compound  case  method  remark  initial-state Bader charge of I (no core hole) [e]  Q_Bader of I (final state, incl. core-hole charge) [e]  Bader electron gain ΔN of the adsorbate in response to core ionization (overestimates the transferred charge)
adsorbate-free W(110)  I atom (bonded to Si, and to W of the surface; one of 2 alike) of intact adsorbed SiH2I2, coverage 0.88 × 10¹⁴ cm⁻²  r²SCAN on r²SCAN+rVV10 geometries  at best metastable, as a reacted form is lower  -0.42  -0.01  0.76